DFT results

We ran GFN1-xTB (tight binding) on WSe3 (P4/ncc) ((001) biaxial strain, ε = -2%) and found that its calculated minimum vertical band gap is 0.476 eV.
We ran hybrid DFT (HSE06) on AlCsSiO4 (Pna2_1) (+2.4% shear, axes [010] and [001]) and found that its calculated minimum vertical band gap is 6.440 eV.